Simulation summary

formula; symmetry; system; functional; lowest zone-center optical phonon frequency (negative if imaginary) [cm^-1]; relative permittivity εr (electronic contribution, averaged over directions); orientationally averaged refractive index in the long-wavelength limit
tetragonal RbKLi₂Se₂; P4mm; +3% equibiaxial strain in (110); r²SCAN; 67.95; 3.692; 1.921